Computed values

formula	symmetry	system	functional	remark	result
YAu	No. 63	cell edges ordered a < c < b	DFT (PBEsol)	-	a-axis lattice constant 3.690 Å; lattice constant b 10.854 Å; lattice parameter c 4.605 Å
clean (110) facet of W	-	reaction MoCl5 → MoCl4* + Cl* at a full inhibitor layer of 1,3-diisopropylimidazol-2-ylidene (bound by IiPr → C9H15N2* + ½ H2; 1.3 per nm²), less one molecule per cell,, 1.48 nm² surface unit cell	rev-vdW-DF2//r2SCAN+rVV10	not checked against measurements	ΔE, separated reactants → adsorbed products -6.44 eV
GaMe adsorbed on bare Cu(111)	-	non-dissociative adsorption, θ = 1.14 nm⁻²	rev-vdW-DF2	-	shortest bond from adsorbate Ga to surface Cu 2.43 Å
gas-phase dissociative electron attachment e⁻ + GeMe3(CF3) → GeMe3⁻ + CF3	-	-	r2SCAN-D4//ωB97X-D3(BJ)	not checked against measurements	minimum energy thermochemically required for the reaction at 0 K 2.16 eV
the gas-phase dissociative ionization e⁻ + 1,4-C6H4(NH2)2 → C6H7N2⁺ (SMILES [NH]c1ccc(N)cc1) + H + 2 e⁻	-	parent molecule: 1,4-diaminobenzene	B2GP-PLYP-D3(BJ)//ωB97X-D3(BJ)	this method's mean absolute error is over its lab check's limit	minimum energy thermochemically required for the reaction at 0 K 10.21 eV
amorphous Al2O3 film between (110)-oriented molybdenum electrodes	-	O atom (bonded to 3 Al at 1.76 to 1.82 Å; 4.9 Å into the amorphous Al2O3 from the electrode's outer plane) in a stack	LAK ΔSCF on r2SCAN geometries	atoms' shifts narrowly missed their lab check; one small model of the interface; the stack has a lower, rebuilt form; the oxide's binding energies are probably too high	XPS binding energy of O 1s with respect to the Fermi level, calibrated to a single experimental line 532.14 eV
hydroxylated α-Al2O3(0001) surface with 15.3 bridging OH groups per nm²	-	band of the O-H stretch of weakly hydrogen-bonded OH bonded to two Al (2 modes per cell) at the reacting site after the step O-H* + SiCl4 → O-SiCl3* + HCl, 1.4 nm² supercell	DFT (PBEsol)	not checked against measurements; the product may have lower forms; rough, from few k-points	in-plane infrared intensity I_x + I_y per cell 140 km/mol
one Pd atom on a substrate-free 1H-TaS2 single layer with an isolated S vacancy in the upper atomic plane of S	-	-	RPBE on rev-vdW-DF2 geometries	not checked against measurements	energy barrier for penetration through the sheet from above, measured from the landing site 2.50 eV; through-sheet diffusion barrier from below, starting at the landing site 2.27 eV
β-Si3N4(0001) with 6.0 Si-H/nm² and 6.0 NH/nm²	-	reaction N-H* + RuO4 → N-RuO3(OH)*, 1.50 nm² surface unit cell	r2SCAN+rVV10	-	QTAIM charge of the reacting N atom at the transition state -1.97 e; QTAIM charge of the reacting H atom at the transition state 0.60 e; QTAIM charge of the reacting Ru atom at the transition state 2.26 e; QTAIM charge of the reacting O atom at the transition state -0.95 e
C at the Ir/SiO2 coincidence phase boundary, (111) plane of Ir against the O-terminated (0001) plane of α-quartz SiO2	-	on the most open Ir position, 1 solute per 0.83 nm², 13:4 surface-cell ratio, 13.9° in-plane rotation, SiO2 under -0.4% and -0.4% strain	DFT (r2SCAN)	not checked against measurements; an idealized interface, with no sites tried inside the SiO2; the partner has distorted; a lower, rearranged form isn't counted; the solute relaxes over 1 Å off that site	energy change on moving the solute from an interstitial site in bulk Ir to the segregation site -0.88 eV
CaSi2	No. 166	Ca-rich by 0.2 at.%	RPBE + dilute-defect thermodynamics	the same calculation in r2SCAN missed its lab check on diffusion in compounds	total effective activation energy (vacancy formation plus migration) for diffusion perpendicular to the c axis by Ca vacancies at 300 °C 3.47 eV; total effective activation energy (vacancy formation plus migration) for diffusion perpendicular to the c axis by Si vacancies at 300 °C 0.29 eV; Q_eff for basal-plane diffusion via divacancies at 300 °C, E_f + E_m 3.05 eV; Q_eff (E_f + E_m) for diffusion via Ca interstitials, ⊥ c, 300 °C 2.71 eV; Q_eff (E_f + E_m) for diffusion via Si interstitials, ⊥ c, 300 °C 2.94 eV
SiH2I2* dissociation to SiH2I* + I* on the CoSi(100) surface exposing both Co and Si	-	-	rev-vdW-DF2	it probably has a faster way to split	TS I···Si distance (bond cleavage) 3.36 Å; magnitude of the imaginary frequency at the transition state in the rigid-slab approximation 32 1/cm; net adsorbate charge at the transition state from Bader analysis -0.20 e; ZPE difference between transition state and initial state 0.00 eV